monoclinic Pt₂STe (P2₁/m), (010) face, slab thickness = 7.5 Å / DFT-PBEsol / surface energy: 1.03 J/m2
hexagonal close-packed aluminium, (10-10) face, slab thickness = 14.8 Å / DFT-r2SCAN / calculated band gap: 0.00 eV; vs observed: bulk Al (phase not stated): band gap 0 eV (a metal, no gap)
tetragonal CuO (copper monoxide) (P4₂/mmc), (101) face, slab thickness = 7.6 Å / DFT-PBEsol / work function: 5.44 eV; vs observed: CuO (C2/c): work function 5.34 eV (photoemission)
tetragonal HfTa₂C₃ (I4/mmm), phosphorus replacing carbon (next to 4 Hf and 2 Ta), substituted fraction x = 1/15 / DFT-PBE (remark: doubtful: it includes the strain energy of another functional's geometry) / substitution energy: 1.88 eV
monoclinic TiSiO₄ (titanium orthosilicate) (P2) / PBEsol0 / calculated band gap: 6.34 eV
monoclinic SiO₂ (silicon(IV) oxide) (Cc), (010) face, slab thickness = 12.8 Å / HSE06@PBE / electron affinity: 3.91 eV; vs observed: SiO2 (phase not stated): electron affinity 0.9 eV
Ge3Si3N8 (Imm2), Bi substituting for Ge (4-fold site), 1 in 6 / DFT-PBEsol (remark: doubtful) / net spin moment of the cell: 0.248 μB / largest spin moment on one atom: 0.046 μB
orthorhombic AgCuAl₄ (Cmme) / PET-MAD-S 1.6 (machine-learned potential) / volume: 15.9 Å³/atom
baddeleyite-type NbNO (P21/c), (001) surface, 7.6 Å film / DFT (LDA) / ionization energy: 7.16 eV
orthorhombic Au₂SiP₂ (Cmcm) / WC / density of states within about 0.4 eV of the Fermi level: 0.308 states/eV per atom
hexagonal WTaN₂ (P-6m2), neutral nitrogen interstitial, relative to the pure elements, supercell of 36 atoms / DFT-PBE (remark: doubtful: it includes the strain energy of another functional's geometry) / formation energy: 3.77 eV
SrPbHf2O6 (I-42m) / MACE-MPA-0 (machine-learned potential) / formation energy: -3.14 eV/atom
hexagonal MoRuN₂ (P6₃/mmc), tin replacing molybdenum, with 12.5% tin / DFT-PBE / lattice constant a: 2.904 Å / lattice constant c: 11.34 Å / mean distance from the doped site to its 6 nearest neighbours: 2.384 Å / change in volume per atom: 3.476 %
rhombohedral Sc₃AlO₆ (R3) / DFT-PBEsol (remark: doubtful) / hole mass (harmonic mean over directions): 1.293 m_e
YBi2SbS6 (Cm), Br substituting for S (site 4 of 6), 16.7% Br / PBE+D3(BJ) / lattice constant a: 18.93 Å / lattice constant b: 3.967 Å / lattice constant c: 7.050 Å / mean distance from the doped site to its 6 nearest neighbours: 3.208 Å / change in volume per atom: 5.755 %
trigonal Sn₃N₄ (tritin tetranitride) (P31c), cerium replacing tin (site 1 of 2), substituted fraction x = 1/12 / SevenNet-0+D3(BJ) (machine-learned potential) / substitution energy: -3.00 eV